Calculated properties

Q: What does HSE06 with spin–orbit coupling give for the In0.1875Al0.8125Sb/In0.8125Ga0.1875As interface grown on InAs(110)?
A: The electron barrier from the first layer into the second is -1.269 eV, the hole barrier from the first layer into the second is 0.376 eV, the calculated first layer's gap is 1.106 eV and the calculated second layer's gap is 0.213 eV.

Q: What does HSE06 with spin–orbit coupling give for Al0.875Ga0.125Sb/InAs on GaSb(001)?
A: The electron barrier from the first layer into the second is -1.374 eV, the hole barrier from the first layer into the second is 0.242 eV, the calculated first layer's gap is 1.394 eV and the calculated second layer's gap is 0.263 eV.

Q: What does HSE06 with spin–orbit coupling give for the InAs/In0.5Ga0.5As interface grown on InAs0.5625P0.4375(110)?
A: The electron barrier from the first layer into the second is -0.025 eV, the hole barrier from the first layer into the second is 0.023 eV, the calculated first layer's gap is 0.354 eV and the calculated second layer's gap is 0.352 eV.

Task: estimate the a dielectric-dependent hybrid with spin–orbit coupling result for the β-AlGaO3/β-Al0.75In0.5Ga0.75O3 interface grown on β-Ga2O3(001).
Answer: electron barrier from the first layer into the second -0.813 eV, calculated first layer's gap 6.044 eV and calculated second layer's gap 4.990 eV

Task: estimate the HSE06 with spin–orbit coupling result for the InP/InAs0.6875P0.3125 interface grown on AlP0.3125Sb0.6875(001).
Answer: electron barrier from the first layer into the second -0.326 eV, hole barrier from the first layer into the second -0.334 eV, calculated first layer's gap 1.278 eV and calculated second layer's gap 0.619 eV

Q: What does HSE06 with spin–orbit coupling give for the In0.8125Ga0.1875P/In0.625Al0.375As interface grown on InP(001)?
A: The electron barrier from the first layer into the second is -0.009 eV, the hole barrier from the first layer into the second is -0.210 eV, the calculated first layer's gap is 1.368 eV and the calculated second layer's gap is 1.149 eV.

Task: estimate the a dielectric-dependent hybrid with spin–orbit coupling result for the LaScO3/LaLuO3 interface grown on LaInO3(001) (remark: this method failed a lab check: barrier for electrons).
Answer: electron barrier from the first layer into the second 0.837 eV

Q: What does HSE06 with spin–orbit coupling give for the GaAs/Al0.9375Ga0.0625As0.5625P0.4375 interface grown on GaAs(001)?
A: The electron barrier from the first layer into the second is -0.086 eV, the hole barrier from the first layer into the second is 0.696 eV, the calculated first layer's gap is 1.304 eV and the calculated second layer's gap is 1.914 eV.